First-principles data

* nitrogen dangling bond with two Si neighbours and one Ga neighbour plus an added H atom, near the interface of Si3N4 grown on the polar faces of GaN, amorphous Si3N4 on GaN(0001) (Ga face), interface no. 1, 1.1 Å from the interface into the Si3N4: hybrid DFT (HSE06) (remark: one site in one model; a lower structure may be missing; not checked against measurements) binding energy (positive if bound) relative to interstitial H 1.8 Å into the amorphous Si3N4 (Fermi level at mid-gap of GaN) 0.01 eV, binding energy (positive if bound) relative to interstitial H 1.8 Å into the amorphous Si3N4 (Fermi level at the CBM of GaN) 0.01 eV